Calculated properties

compound; symmetry; functional; net magnetization [μB/atom]
TlScAlF7; P-1; r2SCAN+rVV10; 0.00